Simulation summary

HSE run on 4H-silicon carbide (P6₃mc), (Hᵢ–Cᵢ) defect complex, net spin 0 μB at charge +1 and 1 μB at charge 0 finished: configuration coordinate displacement ΔQ for the +1/0 transition = 0.71 amu^½ Å, maximum atomic displacement between charge states +1 and 0 = 0.06 Å
HISS run on alpha-quartz SiO2 (P3221), As on Si's site next to C on O's site, net spin 1 μB at charge +2 and 0 μB at charge +1 (remark: it has rearranged away from the named sites; the same atoms are lower as another defect) finished: configuration coordinate displacement ΔQ for the +2/+1 transition = 3.00 amu^½ Å, maximum atomic displacement between charge states +2 and +1 = 0.22 Å
HISS run on monoclinic zirconium oxide (P2₁/c), point defect Pb_Zr, net spin 0 μB at charge 0 and 1 μB at charge -1 (remark: one charge is never the lowest (negative U)) finished: configuration coordinate displacement ΔQ for the 0/-1 transition = 1.75 amu^½ Å, maximum atomic displacement between charge states 0 and -1 = 0.17 Å
r²SCAN run on B3 aluminum arsenide, point defect V_As, net spin 0 μB at charge +3 and 1 μB at charge +2 (remark: one charge is never the lowest (negative U)) finished: configuration coordinate displacement ΔQ for the +3/+2 transition = 3.54 amu^½ Å, maximum atomic displacement between charge states +3 and +2 = 0.32 Å
HISS run on A-lanthanum(III) oxide, point defect Ti_La, net spin 1 μB at charge 0 and 0 μB at charge -1, in a metastable form at charge 0 (remark: the spin is unsure; a lower electronic state was found) finished: configuration coordinate displacement ΔQ for the 0/-1 transition = 7.05 amu^½ Å, maximum atomic displacement between charge states 0 and -1 = 0.68 Å
DD-r²SCAN run on argutite (germanium oxide), point defect Hg_Ge, net spin 1 μB at charge +1 and 2 μB at charge 0 finished: configuration coordinate displacement ΔQ for the +1/0 transition = 1.20 amu^½ Å, maximum atomic displacement between charge states +1 and 0 = 0.10 Å
DD-r²SCAN run on monoclinic hafnium dioxide, (V_O–W_Hf) defect complex, on the O site with 3 Hf neighbours at a mean 2.08 Å, net spin 2 μB at charge 0 and 3 μB at charge -1, in a metastable form at charge 0 finished: configuration coordinate displacement ΔQ for the 0/-1 transition = 2.17 amu^½ Å, maximum atomic displacement between charge states 0 and -1 = 0.16 Å
DD-r²SCAN run on β-gallia, (V_O–Be_Ga) defect complex, on the Ga site with 4 O neighbours at a mean 1.84 Å and the O site with 3 Ga neighbours at a mean 1.91 Å, net spin 1 μB at charge 0 and 0 μB at charge -1, in a metastable form at charge -1 (remark: one charge is never the lowest (negative U)) finished: configuration coordinate displacement ΔQ for the 0/-1 transition = 5.68 amu^½ Å, maximum atomic displacement between charge states 0 and -1 = 0.55 Å
HSE run on beta-silicon nitride, (Oᵢ–Oᵢ) defect complex, net spin 0 μB at charge -2 and 1 μB at charge -3, in a metastable form at charge -2 (remark: one charge is never the lowest (negative U); the pair isn't bound at some charges) finished: configuration coordinate displacement ΔQ for the -2/-3 transition = 3.94 amu^½ Å, maximum atomic displacement between charge states -2 and -3 = 0.54 Å
HISS run on alpha-aluminium oxide (R3̄c), point defect F_O, net spin 0 μB at charge +1 and 1 μB at charge 0 (remark: one charge is never the lowest (negative U)) finished: configuration coordinate displacement ΔQ for the +1/0 transition = 2.72 amu^½ Å, maximum atomic displacement between charge states +1 and 0 = 0.48 Å
HSE run on N on O's site near the interface of Al2O3 on GaN(0001), 1.1 Å into the amorphous Al2O3 from interface 2, the N face, (000-1), of GaN against Al2O3, at a site bonded to 3 Al (remark: one site in one model; this method missed its lab check; includes rebonding) finished: configuration coordinate displacement ΔQ for the +1/0 transition = 5.4 amu^½ Å
HSE run on c-indium sesquioxide, point defect Br_O, net spin 1 μB at charge +2 and 0 μB at charge +1 finished: configuration coordinate displacement ΔQ for the +2/+1 transition = 4.63 amu^½ Å, maximum atomic displacement between charge states +2 and +1 = 0.30 Å
HSE run on O vacancy near an interface of the HfO₂/SiO₂/Si(110) stack, 0.3 Å into the amorphous SiO2 from interface 2, the first interface of SiO2 with HfO2, at a site bonded to 1 Hf + 1 Si (remark: one site in one model; one charge is only metastable; includes a wider rearrangement of the stack; not converged with the cell's size; this method missed its lab check; includes rebonding) finished: configuration coordinate displacement ΔQ for the +2/0 transition = 25.6 amu^½ Å
r²SCAN run on wurtzite gallium(III) nitride (P6₃mc), (Sc_Ga–Li_Ga) defect complex, net spin 1 μB at charge -1 and 0 μB at charge -2 finished: configuration coordinate displacement ΔQ for the -1/-2 transition = 1.29 amu^½ Å, maximum atomic displacement between charge states -1 and -2 = 0.13 Å
HISS run on silicon-I, (Cᵢ–Al_Si) defect complex, net spin 0 μB at charge +1 and 1 μB at charge 0, in a metastable form at charge 0 (remark: it has rearranged away from the named sites; the same atoms are lower as another defect) finished: configuration coordinate displacement ΔQ for the +1/0 transition = 0.85 amu^½ Å, maximum atomic displacement between charge states +1 and 0 = 0.08 Å
HISS run on wurtzite zinc(II) oxide (P6₃mc), (Hᵢ–Cu_Zn) defect complex, net spin 1 μB at charge +1 and 0 μB at charge 0 finished: configuration coordinate displacement ΔQ for the +1/0 transition = 2.66 amu^½ Å, maximum atomic displacement between charge states +1 and 0 = 0.27 Å